Computed values

| compound | symmetry | system | functional | remark | result |
|---|---|---|---|---|---|
| HgSnNP | P3m1 | - | DFT-PBE | doubtful | Hill shear modulus 26.43 GPa; VRH Young's modulus 69.71 GPa; C11 108.7 GPa; C12 47.79 GPa; C13 32.35 GPa; C33 134.2 GPa |
| Ca3Ag3As2P | P31m | neutral Ag-on-Ca antisite, 27-atom cell | DFT-PBEsol | - | mean outward relaxation of the nearest neighbours around the defect -0.024 Å; maximum displacement of a host atom from its unrelaxed position 0.091 Å |
| Si2CGe | P3m1, trigonal | neutral Si_{C} defect, 36 atoms per supercell | DFT-PBE | - | mean outward relaxation of the nearest neighbours around the defect 0.303 Å; maximum displacement of a host atom from its unrelaxed position 0.349 Å |
| Li4Cl3F | Pm-3m, cubic | - | MACE-MPA-0 (machine-learned potential) | doubtful: the cell and its end members may not have kept one structure | energy of mixing ΔE_mix (reference states: LiF and LiCl, both in space group Fm-3m) 107.9 meV/atom |